DFT results

Calculations on a top Y atom (originally bonded to 3 O and 3 F) carrying 1 Cl (the surface has 1 F fewer) on fluorinated Y2O3(111) surface of the bixbyite phase at a F coverage of 3.1 nm⁻² (surface unit cell of 1.94 nm²) with r²SCAN+rVV10 yield a q_Bader(Y) of 2.22 e, an outward movement of the Y atom of -0.01 Å, a shortest yttrium–surface bond length of 2.16 Å and a number of bonds still linking the Y atom to the surface of 5. With r2SCAN, we obtain for a substitutional yttrium impurity at the gallium site in GaN a Bader charge on Y for defect charge state q = 0 of 1.98 e. Calculations on a substitutional yttrium impurity at the gallium site in β-Ga2O3 (C2/m) (Wyckoff position 4i, 6-fold coordinated by O, average bond length 2.00 Å) with r2SCAN yield a Bader charge on Y for defect charge state q = 0 of 2.24 e. Calculations on a substitutional yttrium impurity at the indium site in rhombohedral ZnInGaO4 (R3m) with r2SCAN yield a Bader charge on Y for defect charge state q = 0 of 2.25 e. With r²SCAN+rVV10, we obtain for a substitutional yttrium impurity at the hafnium site in 1T-HfS2 a Bader charge on Y for defect charge state q = -1 of 1.97 e. Calculations on a substitutional yttrium impurity at the aluminum site in zinc-blende AlP (F-43m) with r2SCAN yield a Bader charge on Y for defect charge state q = 0 of 1.82 e. Calculations on Y on Hf's site in HfO2 (P42/nmc) with r2SCAN (remark: this charge state isn't settled) yield a Bader charge on Y for defect charge state q = +1 of 2.26 e. Calculations on a substitutional yttrium impurity at the zirconium site in tetragonal ZrO2 with r2SCAN (remark: this charge state isn't settled) yield a Bader charge on Y for defect charge state q = +1 of 2.26 e.